{"compound": "otherwise clean Si(001)-2×1, strained by +3.0% in its plane", "system": "reaction H* + H* → H2(g) (recombinative desorption) at neighbouring atoms of two dimers in one row (Si-H and Si-H), 2.51 nm² cell", "method": "rev-vdW-DF2//r2SCAN+rVV10", "remark": "r2SCAN+rVV10 missed its lab check on barriers; a bare dimer is flat rather than buckled in some state; on this stretched face a flat dimer may be lower", "activation energy [eV]": 1.98, "reverse reaction barrier relative to the adsorbed product state [eV]": 0.19}
{"compound": "amorphous SiO2 surface bearing 4.1 OH groups per nm²", "system": "reaction O-H* + (O)2Sn(NMe2)2* → (O)3Sn(NMe2)* + HNMe2 (later ligand exchange; following O-H* + Sn(NMe2)4 → O-Sn(NMe2)3* + HNMe2 and then O-H* + O-Sn(NMe2)3* → (O)2Sn(NMe2)2* + HNMe2; the grafted Sn is bonded to two O of the surface), 1.45 nm² cell", "method": "r2SCAN+rVV10", "remark": "this method missed its lab check on barriers; may be largely strain; one patch of a glass that a learned potential made", "activation energy [eV]": 0.25, "reverse reaction barrier relative to the adsorbed product state [eV]": 1.12, "overall barrier height, largest energy difference between any state and a later, higher one, counting desorption [eV]": 1.46}
{"compound": "amorphous Al2O3 with 7.2 OH per nm²", "system": "reaction OH* + OctSH → C8H17S* + H2O (OctSH = 1-octanethiol), 2.22 nm² cell", "method": "ωB97M-V//r2SCAN+rVV10", "remark": "r2SCAN+rVV10 missed its lab check on barriers; a lower path may exist; one patch of a glass that a learned potential made; the slab has a lower form", "activation barrier from the adsorbed state [eV]": 1.26, "ΔETS (vs. separated reactants) [eV]": -0.12}
{"compound": "bare TiN(100) slab", "system": "reaction EtSH → SEt* + H* (by S-H scission, on the surface's metal atoms; EtSH = ethanethiol), 1.16 nm² cell", "method": "optB88-vdW//r2SCAN+rVV10", "remark": "r2SCAN+rVV10 missed its lab check on barriers; a structure isn't fully relaxed", "activation barrier from the adsorbed state [eV]": 0.64, "ΔETS (vs. separated reactants) [eV]": -0.20}